First-principles data

When Zn_Si in zinc-blende SiC (charge -2) is calculated with r²SCAN, the isotropic on-site force constant of Zn is 13.1 eV/Å².

We ran HSE on Zn_i in cubic In2O3 (charge +2) and found that its smallest eigenvalue of the on-site force-constant matrix of Zn is 8.8 eV/Å², its intermediate principal on-site spring constant k_mid of zinc is 8.8 eV/Å² and its maximum principal value of the onsite force-constant tensor Φ_ii of the zinc atom is 10.0 eV/Å².

We ran r²SCAN on interstitial Zn in diamond-cubic Ge in Fd-3m (neutral) (remark: sensitive to a small gap between the defect's levels) and found that its isotropic on-site force constant of Zn is 4.8 eV/Å².

When Zn_i in cubic diamond (C) (charge +2) is calculated with HSE (remark: from a small supercell, whose images affect the defect strongly), the isotropic on-site force constant of Zn is 45.7 eV/Å².

When Zn_Mg in rock-salt MgO (neutral) is calculated with r²SCAN, the isotropic on-site force constant of Zn is 10.1 eV/Å².

When Zn on B's site in c-BN (charge -1) is calculated with HSE, the isotropic on-site force constant of Zn is 30.5 eV/Å².

When Zn_Al in corundum (Al2O3) (charge -1) is calculated with r²SCAN, the smallest eigenvalue of the on-site force-constant matrix of Zn is 9.6 eV/Å², the intermediate principal on-site spring constant k_mid of zinc is 17.5 eV/Å² and the maximum principal value of the onsite force-constant tensor Φ_ii of the zinc atom is 17.5 eV/Å².